GFN1-xTB (tight binding) gives Ga substituting for Ge (next to 1 C) in Ge2Si3C5 [P1] (1 in 8) a N(E) within ~0.4 eV of E<sub>F</sub> of 0.113 states/eV per atom. PET-MAD-S 1.6 (machine-learned potential) gives a (10-11)-oriented 4H-Ge surface (4.2 Å thick hydrogen-passivated film) a surface energy referenced to the bulk and molecular H<sub>2</sub> of 0.478 J/m^2. HLE16 predicts that a 2D form of AlPS<sub>4</sub> [C2/m, #12] (3-layer-thick film) has an electron affinity (EA) of 5.3 eV. HSE06 hybrid DFT gives AgInSe<sub>2</sub> [Pna2<sub>1</sub>, #33] a mass density of 5.582 g/cm3, an avg. NN distance r<sub>NN</sub> of 2.614 Å, a lattice parameter a of 7.391 Å, a lattice parameter b of 8.688 Å, a c of 7.054 Å and a mean bond length at the Se site for 4-fold coordination of 2.640 Å. In the lab, AgInSe2 (chalcopyrite, I-42d) shows a density of 5.81 g/cm³ (X-ray). r2SCAN+D3(BJ)-ATM predicts that a (100)-oriented BaGa<sub>2</sub>Ge<sub>2</sub> surface [I4/mmm, #139] (film thickness 8.9 Å) has a computed energy gap of 0.0 eV. HISS predicts that Cs<sub>2</sub>WClBr<sub>5</sub> [I4mm, #107] (remark: doubtful: it relaxed to a cell whose proportions differ from the given one's by over 8%) has a N(E) within ~0.4 eV of E<sub>F</sub> of 0.008 states/eV per atom. r2SCAN meta-GGA predicts that a (11-20)-oriented KTiS<sub>2</sub> surface [R3m, #160] (film thickness 5.3 Å) has a surface energy γ of 0.4 J/m^2. SevenNet-l3i5 (machine-learned potential) predicts that a neutral Sc-on-Ta antisite in Sc3TaCo4 [P4/mmm] (32-atom cell, from the pure elements) has a formation energy E<sub>f</sub> of -0.3 eV. r2SCAN meta-GGA predicts that As replacing Si (AsSi) (next to 4 Co and 6 Si) in MoRuCoSi<sub>3</sub> [R3m, #160] (substitution level 1/18) has a N(E) within ~0.4 eV of E<sub>F</sub> of 0.327 states/eV per atom. GGA-PBEsol gives Pt5Ni7 [C2/m] a polycrystalline longitudinal elastic wave velocity v<sub>l</sub> of 4.949 km/s, a transverse sound velocity v<sub>t</sub> of the polycrystalline aggregate of 2.504 km/s and a Debye temperature from elastic wave velocities of 359.8 K. HSE06 hybrid DFT predicts that the (101) surface of CuSn4 [P4/nbm] (8.6 Å film) (remark: doubtful: it includes the strain energy of another functional's geometry) has a surface energy γ of 0.4 J/m^2. HSE06 hybrid DFT predicts that Li replacing Cu (LiCu) in a sheet of CuGeO<sub>3</sub> (substitution level 1/6) (remark: doubtful) has a VBM depth below vacuum of 8.2 eV. optB88-vdW gives a neutral Ti-on-Rh antisite (TiRh) (site 2 of 3) in ScTi<sub>4</sub>Rh<sub>5</sub> [P4/mmm, #123] (40 atoms per supercell) a N(E) within ~0.4 eV of E<sub>F</sub> of 1.014 states/eV per atom. EAM (force field) predicts that CoNiCu<sub>3</sub> [Cm, #8] has a bulk modulus K of 135 GPa. MACE-MPA-0 (machine-learned potential) gives O replacing N (ON) (site 1 of 8) in ScInAl<sub>2</sub>N<sub>4</sub> [P3m1, #156] (substitution level 1/32) an energy of substitution of -3.0 eV. vdW-DF2 gives Ag<sub>4</sub>Cu<sub>5</sub> [P3m1, #156] a N(E) within ~0.4 eV of E<sub>F</sub> of 0.302 states/eV per atom. r2SCAN meta-GGA gives a (110)-oriented ordered Mg<sub>0.75</sub>Zn<sub>0.25</sub>Au surface [P4/mmm, #123] (film thickness 9.2 Å) a workfunction of 4.2 eV. rev-vdW-DF2 gives MoPt<sub>2</sub>Si<sub>3</sub> [Pmc2<sub>1</sub>, #26] a N(E) within ~0.4 eV of E<sub>F</sub> of 0.218 states/eV per atom. TM predicts that the (010) surface of GaAl3P2Sb2 [Cm] (10.3 Å film) has a computed energy gap of 0.8 eV. r2SCAN meta-GGA gives a neutral vacant Ir site (VIr) in TaIr<sub>2</sub>Cu [I4/mmm, #139] (32 atoms per supercell) a N(E) within ~0.4 eV of E<sub>F</sub> of 0.542 states/eV per atom. SevenNet-l3i5+D3(BJ) (machine-learned potential) gives Ba<sub>2</sub>LuInO<sub>5</sub> [Cm, #8] a bulk modulus K of 75 GPa. PBEsol+D3(BJ)-ATM predicts that a (100) film of Cd2HgTe3 (about 14 Å thick ({11-20} on the underlying hexagonal axes), with Se for the outermost Te) has an electron affinity (EA) of 4.5 eV. HISS gives CaSc<sub>2</sub>Zr<sub>3</sub>N<sub>6</sub> [P-1, #2] a N(E) within ~0.4 eV of E<sub>F</sub> of 0.168 states/eV per atom. r2SCAN meta-GGA gives La2PtCu3Al4 [P-4m2] a lattice parameter a of 4.291 Å and a c of 10.27 Å. MS-PBEl predicts that a (110)-oriented RuIr surface [I4<sub>1</sub>/amd, #141] (film thickness 5.4 Å) (remark: doubtful: it includes the strain energy of another functional's geometry) has a surface energy γ of 3.3 J/m^2. r2SCAN meta-GGA predicts that a (001) slab of Au<sub>5</sub>Cu<sub>4</sub> (thickness t ≈ 7 Å) has a N(E) within ~0.2 eV of E<sub>F</sub> of 0.232 states/eV per atom. HSE06 hybrid DFT predicts that a (010)-oriented CaLaAgTe<sub>3</sub> surface [P2<sub>1</sub>/m, #11] (film thickness 8.7 Å) (remark: doubtful: it includes the strain energy of another functional's geometry) has a surface energy γ of 0.7 J/m^2. GGA-PBEsol gives a (100)-oriented SrAuIn surface [Pnma, #62] (film thickness 11.5 Å) a surface energy γ of 0.9 J/m^2. GGA-PBEsol gives Fe<sub>6</sub>PdNi<sub>5</sub> [Cmmm, #65] a lattice parameter a of 3.540 Å, a lattice parameter b of 10.62 Å, a c of 7.152 Å, a mass density of 9.075 g/cm3, an avg. NN distance r<sub>NN</sub> of 2.467 Å and a shortest interatomic distance d<sub>min</sub> of 2.439 Å. PET-OMAD-S (machine-learned potential) gives As replacing P (AsP) (9-fold site) in MgCo<sub>6</sub>P<sub>4</sub> [P-6m2, #187] (substitution level 1/12) an energy of substitution of 1.6 eV. MACE-MPA-0 (machine-learned potential) predicts that LaYO2Te [I4mm] (remark: without LO-TO splitting) has a highest-frequency Γ mode without LO–TO splitting of 433 cm^-1. r2SCAN meta-GGA predicts that a (11-20)-oriented BaSrPt surface [P3m1, #156] (film thickness 4.4 Å) has a surface energy γ of 0.5 J/m^2.